Calculated properties

| crystal | method | remark | result |
|---|---|---|---|
| Ag₂GeS₃ (100) (Cmc2₁)/ThNiSn (110) (F-43m) interface | r2SCAN+rVV10 | - | interface separation energy 1.98 J m-2; shortest distance across the interface 2.24 angstrom; interface dipole potential step ΔV 1.83 eV |
| Fm-3m NaH(100) on P63mc ZnO(10-10) | r2SCAN+rVV10 with HSE06 band edges | - | valence band offset ΔE_v (positive if lower in ZnO) -0.498 eV; conduction band offset ΔE_c (positive if lower in ZnO) 1.88 eV |
| In0.125Ga0.875N/Al0.6875Ga0.3125N on GaN(0001) | HSE06+SOC | - | conduction band offset ΔE_c (positive if lower in In₀.₁₂₅Ga₀.₈₇₅N) 1.17 eV; calculated E_g(In₀.₁₂₅Ga₀.₈₇₅N) 2.75 eV; calculated E_g(Al₀.₆₈₇₅Ga₀.₃₁₂₅N) 4.45 eV |
| Pnma YFeO3(100) on Fd-3m Si(110) | r2SCAN+rVV10 | - | interface separation energy 2.59 J m-2; shortest distance across the interface 1.68 angstrom; interface dipole potential step ΔV -0.808 eV |
| KDyS₂ (10-14) (R-3m) deposited on CdS (110) (F-43m) | r2SCAN+rVV10 with HSE06 band edges | 4f levels left out | valence band offset ΔE_v (positive if lower in CdS) -0.389 eV; conduction band offset ΔE_c (positive if lower in CdS) 0.662 eV |
| GaAs0.1875P0.5Sb0.3125/In0.5Al0.5As0.75P0.25 on GaAs0.8125Sb0.1875(001) | HSE06+SOC | - | conduction band offset ΔE_c (positive if lower in GaAs₀.₁₈₇₅P₀.₅Sb₀.₃₁₂₅) -0.0952 eV; valence band offset ΔE_v (positive if lower in In₀.₅Al₀.₅As₀.₇₅P₀.₂₅) 0.461 eV; calculated E_g(GaAs₀.₁₈₇₅P₀.₅Sb₀.₃₁₂₅) 1.36 eV; calculated E_g(In₀.₅Al₀.₅As₀.₇₅P₀.₂₅) 1.73 eV |
| InAs (111)A (F-43m)/Na₂Se (111) (Fm-3m) interface, coincidence cell 2 | r2SCAN+rVV10 | - | interface separation energy 0.528 J m-2; shortest distance across the interface 2.88 angstrom; interface dipole potential step ΔV 1.69 eV |
| ZnRh₂O₄ (100) (Fd-3m) deposited on TaRuSb (100) (F-43m) | r2SCAN+rVV10 with HSE06 band edges | - | valence band offset ΔE_v (positive if lower in TaRuSb) -0.946 eV; conduction band offset ΔE_c (positive if lower in TaRuSb) 0.741 eV |
| 2D heterostructure WS₂/Mo₀.₂₅W₀.₇₅Se₂ | HSE06 with r2SCAN's spin-orbit shift | - | calculated E_g(Mo₀.₂₅W₀.₇₅Se₂) 1.74 eV; calculated E_g(WS₂) 2.04 eV |
| In0.1875Al0.3125Ga0.5As/In0.1875Al0.25Ga0.5625As on GaAs(110) | HSE06+SOC | - | conduction band offset ΔE_c (positive if lower in In₀.₁₈₇₅Al₀.₃₁₂₅Ga₀.₅As) -0.0812 eV; valence band offset ΔE_v (positive if lower in In₀.₁₈₇₅Al₀.₂₅Ga₀.₅₆₂₅As) -0.0397 eV; calculated E_g(In₀.₁₈₇₅Al₀.₃₁₂₅Ga₀.₅As) 1.56 eV; calculated E_g(In₀.₁₈₇₅Al₀.₂₅Ga₀.₅₆₂₅As) 1.44 eV |
| Pt/InAlAs₂ (001) stack | r2SCAN with HSE06 band edges | this method failed a lab check: a barrier's change between two contacts on one III–V crystal; this method failed a lab check: a barrier's change between two nitrides or other such compounds on Si or Ge | n-type Schottky barrier 0.580 eV; p-type Schottky barrier 0.780 eV |
| VN on BAs(110) | r2SCAN with HSE06 band edges | this method failed a lab check: a barrier's change between two contacts on one III–V crystal; this method failed a lab check: a barrier's change between two nitrides or other such compounds on Si or Ge | n-type Schottky barrier 1.55 eV; p-type Schottky barrier 0.210 eV |